Simulation summary

Calculations on a thin (100)-oriented layer of TaAsO$_5$ (slab thickness of about 10 Å, indexed in the ordered cell, O atoms nearest the surface replaced with S) with HSE06 yield an ionization potential of 6.95 eV.
With HISS, we obtain for a sheet of Hf2VSnS8 (P2/m) (2 layers) an ionization potential of 7.29 eV.
With HSE06, we obtain for the (11-20) surface of HfPt2O6 (P-31m) (10.4 Å film) an ionization potential of 7.38 eV.
With HSE06, we obtain for the (100) facet of Na$_2$LiPSe$_4$ (#82) (t$_{film}$ = 7.1 Å) an ionization potential of 6.37 eV.
With HSE06, we obtain for the (100) facet of disodium cyanamide (Na$_2$CN$_2$) (#12) (t$_{film}$ = 11.8 Å) an ionization potential of 4.73 eV.
With HLE16, we obtain for the (010) facet of CsCl$_2$ (#12) (t$_{film}$ = 11.8 Å) an ionization potential of 6.77 eV.
With r²SCAN+rVV10, we obtain for the (11-20) surface of La2CoAlO6 (R-3) (10.7 Å film) an ionization potential of 5.61 eV.
Calculations on a nanosheet of NiC$_4$N$_2$H$_8$O$_4$ (#12) (thickness of 2 layers) with r2SCAN yield an ionization potential of 5.33 eV.
Calculations on a nanosheet of TeSe$_2$ with HSE06 yield an ionization potential of 5.92 eV.
With HSE12s, we obtain for the (100) surface of BaZrN2 (P4/nmm) (6.2 Å film) an ionization potential of 3.19 eV.
With LDA, we obtain for the (11-20) surface of LiAgC2 (P-6m2) (5.6 Å film) an ionization potential of 6.15 eV.
Calculations on the (010) facet of LiVTiSe$_4$ (#8) (t$_{film}$ = 6.9 Å) with HSE06 yield an ionization potential of 6.01 eV.
Calculations on the (11-20) facet of SrCuAs (#187) (t$_{film}$ = 10.4 Å) with HSE06 (remark: doubtful: this k-mesh is coarse for a metal) yield an ionization potential of 3.57 eV.
With HSE06, we obtain for a thin (110)-oriented layer of Cs$_2$NaTiBr$_6$ (~8 Å thick, outermost Br replaced by I) an ionization potential of 5.95 eV.
With PBEsol, we obtain for the (010) facet of Cs$_4$PtO$_4$ (#12) (t$_{film}$ = 6.6 Å) an ionization potential of 1.66 eV.
With LDA, we obtain for a nanosheet of ordered InTe$_{0.5}$Se$_{0.5}$ (#164) (1-layer slab) (remark: doubtful) an ionization potential of 5.57 eV.
With HSE06, we obtain for the (101) facet of tetragonal tungsten trioxide (#130) (t$_{film}$ = 6.6 Å) an ionization potential of 9.61 eV.
With HISS, we obtain for the (100) facet of BaMgBiH (#129) (t$_{film}$ = 7.1 Å) an ionization potential of 3.83 eV.
Calculations on the (100) facet of NaAg$_2$AsO$_4$ (#121) (t$_{film}$ = 7.4 Å) with PBEsol yield an ionization potential of 5.75 eV.
Calculations on a nanosheet of FeWO$_4$Cl (#129) (1-layer slab) with PBEsol+U (remark: not the ground state) yield an ionization potential of 8.24 eV.
With SOGGA, we obtain for the (110) facet of Na$_2$LiCoH$_6$ (#225) (t$_{film}$ = 4.9 Å) an ionization potential of 4.03 eV.
Calculations on V$_\text{Cl}$[0] (2-fold site) in a sheet of LiZnCl$_3$ (supercell size: 40 atoms) with r²SCAN+rVV10 (remark: doubtful) yield an ionization potential of 6.19 eV.
Calculations on the (010) facet of Rb$_2$P$_2$MnS$_6$ (#14) (t$_{film}$ = 12.2 Å) with GAM yield an ionization potential of 4.47 eV.
Calculations on the (010) facet of LiCdInSe$_3$ (#8) (t$_{film}$ = 8.4 Å) with PBEsol yield an ionization potential of 5.91 eV.
Calculations on the (010) surface of Ca2ZrSnS6 (P21/c) (3.5 Å film) with PBE0@PBE yield an ionization potential of 6.27 eV.
Calculations on the (001) facet of lead sesquioxide (Pb$_2$O$_3$) (#14) (t$_{film}$ = 3.6 Å) with r²SCAN+rVV10 yield an ionization potential of 5.72 eV.
Calculations on a sheet of Al2Se3 (P3m1) (1 layer) with r²SCAN+D3(BJ) (remark: doubtful) yield an ionization potential of 6.85 eV.
Calculations on Pt$_\text{Se}$[0] (site 1 of 2) in a sheet of ordered PtS$_{0.5}$Se$_{1.5}$ (supercell size: 24 atoms) with rVV10 yield an ionization potential of 5.88 eV.
With MS1, we obtain for the (101) surface of La2Y4Sn3O2 (I4/mmm) (9.1 Å film) an ionization potential of 2.56 eV.
With r²SCAN+D3(BJ), we obtain for a sheet of Hf3TiS2Se6 (C2/m) (2 layers) an ionization potential of 5.82 eV.
Calculations on the (110) facet of LaSO (#64) (t$_{film}$ = 8.0 Å) with PBEsol+D3(BJ) yield an ionization potential of 3.65 eV.
Calculations on a nanosheet of MgBi$_2$Te$_4$ with PBEsol yield an ionization potential of 5.31 eV.